rhombohedral germanium monoselenide, isolated sheet, 1 monolayer; rev-vdW-DF2; cleaving energy: 0.49 J m⁻²
ordered Sn$_{0.5}$Ge$_{0.5}$S (No. 11), isolated sheet, 1 monolayer; rev-vdW-DF2 (remark: doubtful); cleaving energy: 0.50 J m⁻²
1T-TiTe2 (P-3m1), sheet, 4 layers; PBE+D3(BJ); cleaving energy: 0.69 J m⁻²
Ge$_2$Al$_2$S$_5$ (No. 164), isolated sheet, 1 monolayer; rev-vdW-DF2; cleaving energy: 0.31 J m⁻²
2H-tin(IV) sulfide (No. 164), isolated sheet, number of layers: 3; PBE+D3(BJ); cleaving energy: 0.33 J m⁻²
Hf3SSe5 (Cm), sheet, 1 layer; PET-OMat-S+D3(BJ) (machine-learned potential); cleaving energy: 0.41 J m⁻²
zinc tungstate (No. 15), isolated sheet, 1 monolayer; CHGNet 0.3.0+D3(BJ) (machine-learned potential); cleaving energy: 0.41 J m⁻²
3R-tantalum(IV) sulfide (No. 160), isolated sheet, number of layers: 4; PBE+D3(BJ); cleaving energy: 0.57 J m⁻²